Simulation summary

According to DFT-PBEsol, rhombohedral AgAl(11-20) surface (space group R-3m, No. 166) (8.7 Å thin film) has an E_surf of 1.06 J/m2.
According to WC, the (11-20) surface of ZnAl (space group R-3m) (4.3 Å film) (remark: doubtful: it includes the strain energy of another functional's geometry) has an E_surf of 1.26 J/m2.
According to PET-OMat-S (machine-learned potential), orthorhombic Mo₂Pt₃Pd(110) surface (space group Pmm2, No. 25) (9.0 Å thin film) has an E_surf of 1.82 J/m2.
According to DFT (LDA), orthorhombic LaTiGe₂(001) surface (space group Cmcm, No. 63) (8.3 Å thin film) (remark: doubtful: it includes the strain energy of another functional's geometry) has an E_surf of 1.52 J/m2.
At the LAK level, B20 OsSi(001) surface (9.6 Å thin film) (remark: doubtful: it includes the strain energy of another functional's geometry) shows an E_surf of 2.71 J/m2.
At the DFT-PBE level, monoclinic SnSi₃CGe₃(010) surface (space group Cm, No. 8) (5.7 Å thin film) shows an E_surf of 0.78 J/m2.
According to PBE+D3(BJ), rhombohedral ordered InP₀.₅As₀.₅(11-20) surface (space group R3m, No. 160) (8.6 Å thin film) (remark: doubtful: it includes the strain energy of another functional's geometry) has an E_surf of 0.69 J/m2.
At the DFT-PBE level, rhombohedral ordered Rb₀.₅K₀.₅Cl(11-20) surface (space group R-3m, No. 166) (6.8 Å thin film) (remark: doubtful: it includes the strain energy of another functional's geometry) shows an E_surf of 0.31 J/m2.
According to DFT-PBE, orthorhombic Ba₂AlSb(010) surface (space group Amm2, No. 38) (5.2 Å thin film) has an E_surf of 0.57 J/m2.
At the DFT-r2SCAN level, rhombohedral ordered ZnSe₀.₂Te₀.₈(11-20) surface (space group R3m, No. 160) (4.2 Å thin film) shows an E_surf of 0.25 J/m2.
According to DFT-PBEsol, the (0001) surface of rhombohedral Sb (space group R-3m) (18.4 Å film) has an E_surf of 0.29 J/m2.
According to DFT-PBEsol, simple cubic Ge(111) surface (space group Pm-3m, No. 221) (9.2 Å thin film) has an E_surf of 0.99 J/m2. As measured, Ge (Fd-3m) has a surface energy of 1.06 J/m² ((111) face, specific surface energy of cleavage plane, near liquid nitrogen temperature).
According to WC, 2H-ZnSe(11-20) surface (6.0 Å thin film) (remark: doubtful: it includes the strain energy of another functional's geometry) has an E_surf of 0.46 J/m2. In experiments on ZnSe (F-43m), the surface energy is 0.6 J/m² ((110) face, fracture energy, fracture experiments).
At the DFT-PBE level, orthorhombic ordered Ge₀.₅Si₀.₅O₂(010) surface (space group Cmmm, No. 65) (9.2 Å thin film) (remark: doubtful: it includes the strain energy of another functional's geometry) shows an E_surf of 1.04 J/m2.
According to r2SCAN+rVV10, rhombohedral In₂SiS(11-20) surface (space group R3m, No. 160) (6.4 Å thin film) (remark: doubtful: it includes the strain energy of another functional's geometry) has an E_surf of 0.61 J/m2.
According to DFT-PBE, the (010) surface of HfZrS4 (space group P21/m) (5.6 Å film) (remark: doubtful: it includes the strain energy of another functional's geometry) has an E_surf of 0.89 J/m2.